Calculated properties

transition-state theory on rev-vdW-DF2//r²SCAN+rVV10 (no better than guessing on published processes) run on adsorbate-free Mo(110) paired with hydroxylated monoclinic-phase ZrO2(-111) bearing 4.5 bridging OH per square nanometre, initial uptake of tricarbonyl(cycloheptatriene)molybdenum with no inhibitor, precursor pressure at the surface 10 Pa (remark: this method missed its lab check on sticking probabilities; first steps on ideal surfaces, not a film's selectivity; the limits are for a further step that takes 1 s or no time; this approach missed its lab check on selectivity; uptake on Mo(110) may be too high) finished: lower limit of log10 of the uptake rate on Mo(110) over that on ZrO2 (150 °C) = 3.8, lower limit of log10 of the uptake rate on Mo(110) over that on ZrO2 (250 °C) = 4.3, lower limit of log10 of the uptake rate on Mo(110) over that on ZrO2 (350 °C) = 4.6, upper limit of log10 of the uptake rate on Mo(110) over that on ZrO2 (150 °C) = 14.0, upper limit of log10 of the uptake rate on Mo(110) over that on ZrO2 (250 °C) = 14.9, upper limit of log10 of the uptake rate on Mo(110) over that on ZrO2 (350 °C) = 15.3